r²SCAN gives Pd2 Sb2 Sr1 in P2₁/m a ρ × λ (worst axis) of 43.6 ×10⁻¹⁶ Ω m².
r²SCAN gives Cu1 Ga1 Mn1 Rh1 in F4̄3m an average net Bader charge per Mn atom of 0.78 e, an average net Bader charge per Rh atom of -0.98 e, an average net Bader charge per Cu atom of -0.13 e and an average net Bader charge per Ga atom of 0.33 e.
r²SCAN predicts that Hf1 O12 P3 Ta1 in R3c has a hull distance of 0.0 meV atom⁻¹, a cohesion energy of 6.31 eV/atom, a mass per unit volume of 4.28 g/cm3 and a DFT+SOC formation energy of -2.864 eV/atom.
r²SCAN predicts that La4Pt2Bi in Cmcm has a formation energy of -1.10 eV/atom.
r²SCAN gives Am1 Ba2 O6 Pb1 in P1̄ a magnitude of the spin contribution to the americium magnetic moment in the presence of SOC of 4.34 Bohr magnetons and a total spin moment M_spin with spin–orbit coupling (SOC) of 4.83 μB per formula unit.
r²SCAN predicts that Pd2 Pt4 Si1 Y2 in I4/mmm has a density of states at the Fermi level of 0.41 per eV per atom.
r²SCAN+rVV10 gives O1 Rb2 S3 U1 in Immm a formation energy of -1.86 eV/atom.
r²SCAN+U predicts that TlPuSn2Cl8 in P-1 has a NN Sn–Cl separation of 2.52 Å, a NN Pu–Cl separation of 2.71 Å and a NN Tl–Cl separation of 3.16 Å.